DFT results

Formula	Space group	Case	Functional	Energy of substitution [eV]
ordered Ge2PBr0.5Cl0.5	-	substitutional Te on the Cl site in a sheet, site fraction 1/4	MACE-MPA-0 (machine-learned potential)	0.97
Ga6P5As	R3	Al substituting for Ga (site 3 of 4), 1 in 12	SevenNet-0+D3(BJ) (machine-learned potential)	-0.42